[DFT (LDA)] Ba₆AlIn₃O₁₂ in Amm2 (remark: doubtful: it includes the strain energy of another functional's geometry): enthalpy of mixing ΔH_mix from the I4/mmm end members Ba₃In₂O₆ and Ba₃Al₂O₆ = 5.444 meV atom⁻¹
[DFT-r2SCAN] Ba₆Al₃InO₁₂ in Amm2 (remark: doubtful: the cell and its end members may not have kept one structure): enthalpy of mixing ΔH_mix from the I4/mmm end members Ba₃In₂O₆ and Ba₃Al₂O₆ = 3.839 meV atom⁻¹